amorphous HfO$_{2}$ on an amorphous SiO$_{2}$ substrate, interstitial O (charge -2; 0.3 Å into the amorphous SiO2 from the interface; nearest its centre are O at 0.0 Å, Si at 1.6 Å and Hf at 2.1 Å) in a stack / PBEsol on HSE06 geometries (remark: atoms' shifts narrowly missed their lab check; one small model of the interface; includes a wider rearrangement of the stack; atoms move off their sites) / initial-state O 1s binding energy shift due to the defect, for a single atom 3.4 Å from the defect centre -0.19 eV / initial-state Si 2p binding energy shift due to the defect, for a single atom 3.6 Å from the defect centre -0.49 eV / initial-state O 1s binding energy shift due to the defect, for a single atom 3.7 Å from the defect centre -0.25 eV / initial-state O 1s binding energy shift due to the defect, for a single atom 3.9 Å from the defect centre -0.83 eV